Simulation summary

Within rev-vdW-DF2, CH$_{2}$OH on Ru(10$\bar{1}$5) is found to have a shortest bond from adsorbate C to surface Ru of 2.09 Å, a shortest bond from adsorbate O to surface Ru of 2.19 Å, a C-H bond length within the adsorbate of 1.10 Å, a C-O bond length within the adsorbate of 1.47 Å and a O-H bond length within the adsorbate of 0.99 Å. Within rev-vdW-DF2, Ru(acac)2(CO)2 adsorbed on Ru/Si-terminated CsCl-type RuSi(110) (acac: acetylacetonate) is found to have a shortest bond from adsorbate C to surface Ru of 2.02 Å, a shortest bond from adsorbate O to surface Ru of 2.18 Å, a longest C-C bond length within the adsorbate of 1.51 Å, a longest Ru-O bond length within the adsorbate of 2.09 Å, a longest C-O bond length within the adsorbate of 1.29 Å and a longest Ru-C bond length within the adsorbate of 2.00 Å.